At the vdW-DF3-opt2 level, the La$_3$Pd$_2$Si$_2$N$_3$(100) surface in I4/mmm (7.7 Å film) shows a density of states within about 0.2 eV of the Fermi level of 0.552 states/eV per atom.